Calculated properties

Within r2SCAN on r2SCAN+rVV10 geometries, a surface O atom (bonded to H and Hf, and to Al of the adsorbate; level with the adsorbate-free surface's top heavy atom) beside the adsorbed product of the step O-H* + AlMe3 → O-AlMe2* + CH4 on (1̄11) face of monoclinic-phase HfO₂ hydroxylated to 2.3 terminal and 2.3 bridging OH nm⁻² with 2.3 coadsorbed H₂O nm⁻² (areal coverage of 0.76 per square nanometer) (remark: the product may have lower forms) is found to have an atoms-in-molecules (AIM) charge on O in the ground state of -1.45 e and a final-state Bader charge of O, including the core-hole charge of -0.93 e.